Calculated properties

We ran optB88-vdW on WMoS2Se2 (P3m1, no. 156) (+1% biaxial strain parallel to (0001)) and found that its reciprocal of the direction-averaged inverse hole effective mass is 0.711 m_e.